{"formula": "4H-SiC", "case": "Y_Si center, 4H, Si(k) site, q = -1, free-carrier scattering neglected, directionally averaged", "xc": "r²SCAN + T-matrix and Boltzmann transport", "remark": "this method missed its lab check on dopants that give free carriers; the defect's scattering is probably a little low", "critical defect density nc for a 10% loss of lattice thermal conductivity (LTC) at room temperature [cm⁻³]": 1.2e+18, "critical defect density nc for a 50% loss of lattice thermal conductivity (LTC) at room temperature [cm⁻³]": 4.2e+19}
{"formula": "AlN", "case": "B_Al center, neutral charge state, isotropic average", "xc": "PBEsol (partly with r²SCAN force constants) + T-matrix and Boltzmann transport", "remark": "the same calculation in r2SCAN missed its lab check", "critical defect density nc for a 10% loss of lattice thermal conductivity (LTC) at room temperature [cm⁻³]": 2.7e+19, "critical defect density nc for a 50% loss of lattice thermal conductivity (LTC) at room temperature [cm⁻³]": 4.4e+20}
{"formula": "rhombohedral GaInZnO4", "sg": "#160", "case": "Fe_Zn center, ordered structure, charge state +2, 4 unpaired electrons, phonon-carrier scattering neglected, directionally averaged", "xc": "r²SCAN + T-matrix and Boltzmann transport", "remark": "this method missed its lab check on dopants that give free carriers; the defect's scattering is probably a little low; leaves out scattering by the defect's spin or reorientation; the real, disordered material conducts heat much less well", "critical defect density nc for a 10% loss of lattice thermal conductivity (LTC) at room temperature [cm⁻³]": 5.3e+19}
{"formula": "diamond (C)", "case": "Ge_C center, electrically neutral", "xc": "HSE06 (partly with r²SCAN force constants) + T-matrix and Boltzmann transport", "remark": "the same calculation in r2SCAN missed its lab check", "critical defect density nc for a 10% loss of lattice thermal conductivity (LTC) at room temperature [cm⁻³]": 1.3e+18, "critical defect density nc for a 50% loss of lattice thermal conductivity (LTC) at room temperature [cm⁻³]": 2.1e+19}